We ran r2SCAN+rVV10 on NbBr₃ (niobium tribromide) in P6₃/mcm and found that its enthalpy of formation is -1.02 eV per atom.

We ran r²SCAN on Li₂MgSi in R-3m and found that its enthalpy of formation is -0.25 eV per atom.

We ran r²SCAN on Cu₇Sb in I4/mmm and found that its enthalpy of formation is 0.07 eV per atom.

We ran HSE on Cs₃TlF₄ in Pm-3m and found that its enthalpy of formation is -2.43 eV per atom.

We ran r²SCAN on Sr₂Ga₂S in R-3m and found that its enthalpy of formation is -1.32 eV per atom.

When CsBr₂Cl (cesium dibromochloride) in P2/m is calculated with r2SCAN+rVV10, the enthalpy of formation is -1.19 eV per atom.

When KLiBe₂F₆ in I-42d is calculated with r2SCAN+rVV10, the enthalpy of formation is -3.40 eV per atom.

We ran r²SCAN on CuPaCl₆ in R3 and found that its enthalpy of formation is -1.74 eV per atom.

We ran r²SCAN on NaHfZrTe₃ in R3m and found that its enthalpy of formation is -0.99 eV per atom.

We ran r²SCAN on Hf₃Pt₃Sb₄ in I-43d and found that its enthalpy of formation is -0.79 eV per atom.

We ran r²SCAN on TaSi₂P₂ in R3m and found that its enthalpy of formation is -0.30 eV per atom.

When CsNi₂Sb₂ in C2/m is calculated with r²SCAN, the enthalpy of formation is -0.32 eV per atom.